distorted cubic TaN(100), bare, MoO2Cl2 adsorbed on a full inhibitor layer of acetic acid (bound by AcOH → C2H3O2* + ½ H2; 5.2 per nm²), less one molecule per cell,, 1.54 nm² surface unit cell / r2SCAN+rVV10 (remark: not checked against measurements; its electronic state is in doubt; the ideal slab's distortion is peculiar to this cell) / ΔE_ads for the molecularly adsorbed state (negative = stable) -4.27 eV
bare Ru(0001), reaction Hf(NMe2)4 → Hf(NMe2)3* + NMe2* (Hf(NMe2)4 = tetrakis(dimethylamido)hafnium) at a full inhibitor layer of 1,3-diisopropylimidazol-2-ylidene (bound by IiPr → C9H15N2* + ½ H2; 1.9 per nm²), 1.57 nm² cell, gas at 10 Pa / transition-state theory on r2SCAN+rVV10 (remark: not checked against measurements; from a constrained structure, not a true saddle; with estimated vibrations) / log10 of the attempt frequency for reaction from the adsorbed state in s⁻¹ at 250 °C 8.6 / log10 of the rate constant from the adsorbed state in s⁻¹ at 250 °C -35.1
amorphous Al2O3 with 7.2 OH per nm², reaction C8H11O3Si* + H2 → C8H12O3Si + H* at a full inhibitor layer of trimethoxy(phenyl)silane (bound by SiPh(OMe)3 + H* → SiC8H11O2* + CH4O; 1.8 per nm²), 1.11 nm² cell, gas at 10 Pa / transition-state theory on rev-vdW-DF2//r2SCAN+rVV10 (remark: r2SCAN+rVV10 missed its lab check on layers' densities and losses; crowded by its periodic images; one patch of a glass that a learned potential made; the slab has a lower form; with estimated vibrations) / Arrhenius activation energy for reaction from the adsorbed state (250 °C) 1.76 eV / log10 of the rate constant from the adsorbed state in s⁻¹ at 250 °C -6.4 / log10 of the fraction of impinging molecules that react at 250 °C -23.4
bare Cu(110) surface, MoCl5 adsorbed on a full inhibitor layer of (dimethylamino)trimethylsilane (bound by SiMe3(NMe2) → SiC5H14N* + ½ H2; 1.9 per nm²), 1.08 nm² surface unit cell / r2SCAN+rVV10 (remark: the inhibitors move aside, over an unknown barrier) / shortest distance from the molecule's Cl to the surface's Cu 2.22 Å / h(Mo) of the precursor above the uppermost heavy atom of the unperturbed layer -2.7 Å / Bader charge of the adsorbate -1.38 e
pristine (100) surface of TiN, MoCl5 adsorbed on a full inhibitor layer of p-toluidine (bound by toluidine → C7H8N* + ½ H2; 5.6 per nm²), 10 Pa gas pressure, 1.78 nm² cell / transition-state theory on r2SCAN+rVV10 (remark: not checked against measurements; the adsorbed precursor is ionized, so this holds only at about one per cell; with estimated vibrations) / log10 θ_mol,eq (fractional, non-reactive) at 400 °C -3.8
amorphous MoO3 with 4.1 OH per nm² (a model of molybdenum's native oxide), reaction O-H* + HfCl4 → O-HfCl3* + HCl at a full inhibitor layer of ethanol (bound by EtOH + OH* → C2H5O* + H2O; 3.4 per nm²), less one molecule per cell,, 1.46 nm² cell / rev-vdW-DF2//r2SCAN+rVV10 (remark: not checked against measurements; from a constrained structure, not a true saddle; one patch of a glass that a learned potential made; the products lie above the transition state) / apparent barrier (transition state vs. separated reactants) -0.46 eV / change in transition-state energy on inhibition, inhibited minus uninhibited, most favourable site on each surface 0.03 eV
bare Pt(111) surface, H2O adsorbed on a full inhibitor layer of pyridine (bound by pyridine → C5H4N* + ½ H2; 4.2 per nm²), 10 Pa gas pressure, 1.67 nm² cell / transition-state theory on r2SCAN+rVV10 (remark: this method missed its lab check on layers' densities and losses) / log10 θ_mol,eq (fractional, non-reactive) at 250 °C -7.8
amorphous SiO2 with 4.1 OH per nm², reaction [C8H17O3P]H* + Hf(NMe2)4 → [C8H17O3P]Hf(NMe2)3* + HNMe2 (Hf(NMe2)4 = tetrakis(dimethylamido)hafnium) at a full inhibitor layer of octylphosphonic acid (bound by OctPO3H2 + OH* → PC8H18O3* + H2O; 4.1 per nm²), less one molecule per cell,, 1.45 nm² cell, gas at 10 Pa / transition-state theory on r2SCAN+rVV10 (remark: not checked against measurements; a higher saddle may lie on the way; an unconfirmed saddle; one patch of a glass that a learned potential made; the reference layer relaxed to a lower form; the slab has a lower form; with estimated vibrations) / Arrhenius activation energy for reaction from the adsorbed state (250 °C) 0.35 eV / log10 of the attempt frequency for reaction from the adsorbed state in s⁻¹ at 250 °C 12.3 / log10 of the rate constant from the adsorbed state in s⁻¹ at 250 °C 8.9 / base-10 logarithm of the reverse rate coefficient in s⁻¹ at 250 °C 2.1 / log10 of the fraction of impinging molecules that react at 250 °C -3.1
bare NiSi(010) surface, indexed in Pnma with b as the shortest axis, reaction MoCl5 → MoCl4* + Cl* at a full inhibitor layer of butanethiol (bound by BuSH → C4H9S* + H*; 4.4 per nm²), less one molecule per cell,, 1.13 nm² surface unit cell / optB88-vdW//r2SCAN+rVV10 (remark: not checked against measurements; an unconfirmed saddle; the reference layer relaxed to a lower form; the slab has a lower form) / apparent barrier (transition state vs. separated reactants) -1.57 eV / activation barrier from the adsorbed state 0.16 eV
a-HfO2 with a surface OH coverage of 6.7 per nm², trimethylgallium adsorbed on a full inhibitor layer of (dimethylamino)trimethylsilane (bound by SiMe3(NMe2) + H* → SiC3H9* + C2H7N; 2.5 per nm²), 10 Pa gas pressure, 1.19 nm² cell / transition-state theory on optB88-vdW//r2SCAN+rVV10 (remark: not checked against measurements; one patch of a glass that a learned potential made; with estimated vibrations) / log10 θ_mol,eq (fractional, non-reactive) at 250 °C -9.8
(0001) facet of hexagonal La2O3 bearing 10.0 hydroxyl (OH) groups per square nanometer, reaction MoO2Cl2 → MoO2Cl* + Cl*, 1.20 nm² surface unit cell / r2SCAN+rVV10 (remark: an unconfirmed saddle; other bonds change too; the slab has a lower form; the surface has many forms, and lower ones may exist) / dTS(Mo–O) of the bond formed in the reaction 1.87 Å / dTS(Cl–La) of the bond formed in the reaction 2.90 Å / dTS(Mo–Cl) of the bond cleaved in the reaction 3.02 Å / lower bound for the imaginary normal-mode frequency of the first-order saddle point 22 1/cm
Ge(100)-(2×1), with one H on each dimer atom, reaction B2H6 → B2H5* + H* (with further changes of bonds), 1.28 nm² cell, gas at 10 Pa / transition-state theory on optB88-vdW//r2SCAN+rVV10 (remark: r2SCAN+rVV10 missed its lab check on sticking probabilities; a lower path may exist; other bonds change too; the product can fall back, so it assumes a further step that takes 1 s; with estimated vibrations) / log10 of the net rate per site in s⁻¹ at 150 °C, ignoring competing reactions -27.9 / log10 of the net rate per site in s⁻¹ at 250 °C, ignoring competing reactions -24.5 / log10 of the net rate per site in s⁻¹ at 350 °C, ignoring competing reactions -22.5 / log10 of the net rate per site in s⁻¹ at 450 °C, ignoring competing reactions -21.0